Calculated properties

compound & theory & remark & migration energy of the Ti–vacancy pair on Al sites [eV] \\
\hline
titanium volume diffusion in crystalline fcc aluminum & RPBE & the same calculation in r2SCAN missed its lab check & 1.48 \\